DFT results

When Cu2SnPS4F (I-4) is calculated with r²SCAN+rVV10, the volume is 18.7 Å³/atom.
When Au$_2$Si$_3$Bi (P-1) is calculated with r²SCAN, the volume is 22.2 Å³/atom.
We ran r²SCAN+rVV10 on V$_4$Mo$_3$O$_{19}$ (P2$_1$/m) (NSP calculation) and found that its volume is 13.6 Å³/atom.
We ran r²SCAN on Li$_4$CaSeI$_4$ (P3m1) and found that its volume is 31.1 Å³/atom.
We ran HSE06 on CaMgMnN$_2$ (P-3m1) and found that its volume is 13.0 Å³/atom.
When DyNiPtO$_4$ (P1) is calculated with r²SCAN+U, the volume is 11.9 Å³/atom.
When GaSb3O6 (P-1) is calculated with r²SCAN, the volume is 16.6 Å³/atom.
We ran r²SCAN on Ca$_4$Y$_2$Mn$_3$Al$_9$ (P-3m1) and found that its volume is 20.6 Å³/atom.